Computed values

An O atom (bonded to 2 Ga and 1 Zn at 1.82 to 1.93 Å) in a-Ga-Zn-O (cation ratio Ga:Zn = 1:1) (quenched structure 4, no defects) was studied in LAK on r2SCAN geometries (remark: such values missed their lab check; a learned potential made the glass), where its ¹⁷O C_Q equals 5.28 MHz.